First-principles data

Compound	Symmetry	Theory	Conduction-band mass along the layers [m0]	Electron density-of-states effective mass [m0]	Effective density of states in the conduction band at 300 K [cm⁻³]	CB1–CB2 separation [eV]	m_h [m0]	in-plane hole effective mass m*_h,∥ [m0]
ScSe2Br2	P-1	r2SCAN+rVV10	4.8	5.3	3e+20	1.07	4.9	7.1
C4H18Ca2Cl4O8	P21/c	r2SCAN+rVV10	0.96	0.85	2e+19	0.00	7.8	14